First-principles data

RPBE run on near-interface Al-O bond (regular, non-defective) in the Al2O3/In0.5Ga0.5As(001) stack with the As-terminated substrate, 1.7 Å into the amorphous Al2O3 from interface 1, the upper As-terminated (001) face of In0.5Ga0.5As against Al2O3, total charge 0, reaction: Al-O + H2 → Al-H + H-O (remark: one path at one site in one model; may include a change elsewhere in the stack; not checked against measurements) finished: energy of the initial state with respect to the neutral site plus free H2 = 1.29 eV, transition-state energy, E_TS, with the bare neutral site and H2 in the gas phase as the energy zero = 2.13 eV, E_FS relative to neutral site + H2(g) = 0.82 eV
r²SCAN run on vacant O site near the interface of orthorhombic-phase HfO2(100) on amorphous SiO2, 5.8 Å into the orthorhombic HfO2 from interface 1, total charge 0, reaction: among the atoms of the O vacancy + H2, a step that breaks Hf-H and forms Hf-H and Hf-H (remark: one path at one site in one model; the start was held apart, and is no minimum; not checked against measurements) finished: energy of the initial state with respect to the neutral site plus free H2 = -0.47 eV
HISS run on unbroken Si-O bond near the HfSiO4-on-Si(001) interface, 0.1 Å into the Si from interface 1, the upper (001) face of Si against HfSiO4, total charge 0, reaction: Si-O + H2 → Si-H + H-O (remark: one path at one site in one model; not checked against measurements) finished: energy of the initial state with respect to the neutral site plus free H2 = 0.23 eV, transition-state energy, E_TS, with the bare neutral site and H2 in the gas phase as the energy zero = 2.40 eV, E_FS relative to neutral site + H2(g) = 1.23 eV
r²SCAN run on O vacancy near the amorphous Hf0.5Zr0.5O2/amorphous SiO2 interface, 5.4 Å into the amorphous SiO2 from interface 1, total charge 0, reaction: Si-Si + H2 → Si-H + H-Si (remark: one path at one site in one model; not checked against measurements) finished: energy of the initial state with respect to the neutral site plus free H2 = -0.04 eV, transition-state energy, E_TS, with the bare neutral site and H2 in the gas phase as the energy zero = 3.26 eV
RPBE run on near-interface Al-O bond (regular, non-defective) in the Al2O3/InAs(001) stack with the In-terminated substrate, 2.4 Å into the amorphous Al2O3 from interface 1, the upper cation-terminated (001) face of InAs against Al2O3, total charge 0, reaction: among the atoms of Al-O + H2, a step that breaks O-Al, O-Al, Al-O, Al-O, Al-O, Al-O and H-H and forms In-H, Al-O, Al-O, O-Al and O-H (remark: one path at one site in one model; not checked against measurements) finished: energy of the initial state with respect to the neutral site plus free H2 = 0.77 eV, E_FS relative to neutral site + H2(g) = 0.87 eV